We ran PBEsol on substitutional bismuth on the niobium site in trigonal niobium subcarbide [P-3m1] (1 of 18 replaced) and found that its DOS within ~0.4 eV of E_F is 0.433 states/eV per atom.
When a (10-10) slab of rhombohedral PdNi3 [R-3m] (4.4 Å thick) is calculated with PET-OMat-S (machine-learned potential), the surface energy per unit area is 1.90 J m⁻².
When Sc4SbTe3 [I4/mmm] is calculated with HISS, the DOS within ~0.2 eV of E_F is 0.471 states/eV per atom.
When a (010) slab of orthorhombic La2GaAl5 [Amm2] (16.5 Å thick) is calculated with N12 (remark: doubtful: it includes the strain energy of another functional's geometry), the surface energy per unit area is 1.36 J m⁻².